formula; symmetry; theory; bulk elastic modulus [GPa]
orthorhombic palladium disulfide; Pbca; r2SCAN; 40
W11Cu21Se2S42; C2; r2SCAN; 22
Li2H3IO6; P63; r2SCAN+rVV10; 58
Sn2ZnCdAs4; I-4; r2SCAN+rVV10; 61